Compound  Symmetry  Case  Functional  Remark  Electronic density of states near the Fermi level (within about 0.2 eV) [states/eV per atom]  ΔE vs. the undeformed cell [meV per atom]
trigonal Au2In2Sb  P-3m1, No. 164  (0001)-plane biaxial strain: -2%  DFT (PBEsol)  doubtful  0.364  1.677